First-principles data

[r2SCAN] interstitial B at the Σ11 (113)[1-10] symmetric tilt grain boundary in fluorite NiSi2, one solute atom per 0.72 nm² (remark: not checked against measurements): lowest segregation energy relative to an interstitial site in bulk NiSi₂ (negative = favored) = -3.19 eV
[r2SCAN] interstitial H at the metastable form of the coincidence interface of Si-terminated NiSi2(111) with N-terminated TiN(111), areal solute density 1/0.88 nm⁻², commensurate 7:12 surface cells, θ = 10.9°, ε(TiN) = -2.8%, -2.8% (remark: not checked against measurements; an idealized interface, with no sites tried inside the TiN; the clean interface may be only metastable): lowest segregation energy relative to an interstitial site in bulk NiSi₂ (negative = favored) = -1.72 eV
[r2SCAN] H in an interstitial site at the Si-terminated 3C-SiC(111)/Si-terminated NiSi₂(111) coincidence boundary, most stable interstitial site, one solute atom per 1.13 nm², matched at 9:13 surface cells, rotated by 13.9°, SiC strained by 2.9% and 2.9% (remark: not checked against measurements; an idealized interface, with no sites tried inside the SiC): segregation energy referenced to an interstitial site in bulk NiSi₂ (negative values favor segregation) = -1.31 eV
[r2SCAN] interstitial O at the metastable form of the coincidence interface of Si-terminated NiSi2(111) with O-terminated α-quartz SiO2(0001), most stable interstitial site, one solute atom per 0.88 nm², matched at 7:4 surface cells, rotated by 19.1°, SiO₂ strained by 2.4% and 2.4% (remark: not checked against measurements; an idealized interface, with no sites tried inside the SiO2; the partner has distorted; the clean interface may be only metastable): segregation energy referenced to an interstitial site in bulk NiSi₂ (negative values favor segregation) = -3.38 eV